Task: estimate the HSE06 result for HfFeIr2Co2AlGa (Pm) (2 + 2 superlattice).
Answer: E_form -0.79 eV per atom

Q: What does LDA give for orthorhombic CoRhIn4 (Pmmm, No. 47) (m/n superlattice, m = 1, n = 1) (remark: doubtful: it includes the strain energy of another functional's geometry)?
A: The E_form is -0.19 eV per atom.